First-principles data

wurtzite AlN in P63mc, Sc on Al's site next to Si on Al's site, charge 0, spin 1/2, about C1 symmetry, nucleus: Al with 4 N at 1.87 to 1.90 Å, 5.32 Å from the atom with the most spin
functional: r2SCAN on HSE06 geometries
remark: the sign means little, as η is near 1
e²qQ/h of ²⁷Al: 2.03 MHz

α-alumina, pair made of a calcium dopant on an aluminum site and a zirconium dopant on an aluminum site, charge -1, spin 1/2, about C3 symmetry, nucleus: Al with 6 O at 1.84 to 2.01 Å, 3.53 Å from the atom with the most spin, mean of 3 alike
functional: DD-PBE0 on HSE06 geometries
e²qQ/h of ²⁷Al: -4.88 MHz
spin density integrated over the atom's Voronoi cell: 0.001 electrons